Calculated properties

compound; system; functional; remark; net GPC (Ru, 100 °C) [atoms/nm²]; net GPC (Ru, 200 °C) [atoms/nm²]; net GPC (Ru, 300 °C) [atoms/nm²]; net GPC (Ru, 400 °C) [atoms/nm²]
Ru deposition on an Ru(0001) substrate by thermal ALD with sequential exposures to RuH2(PF3)4 and then CH3OH; doses: 10 Pa for 2 s then 100 Pa for 10 s, with 5 s purges; a mean-field microkinetic model on rev-vdW-DF2 (worse than guessing on published processes); "this model missed its lab check; unlimited, CVD-like growth from an endless supply of gas, with solid C favoured"; 0.27; 0.40; 0.50; 0.80